At the optB88-vdW//rev-vdW-DF2 level, CHCHC bound to the Si-terminated (210) face of HfSi (unit cell with b < c < a) (remark: the same calculation in rev-vdW-DF2 missed its lab check) shows a formation energy (against CH4(g) and H2(g)) of 3.24 eV.